formula & symmetry & system & functional & total carbon spin population [electrons] & total silicon spin population [electrons] & total tantalum spin population [electrons] \\
\hline
4H-SiC & P63mc & Ta on Si's site, 4H polytype, charge -1, spin 1, on the quasi-cubic site of Si, about C3v symmetry & hybrid DFT (HSE06) & 0.45 & 0.49 & 1.06 \\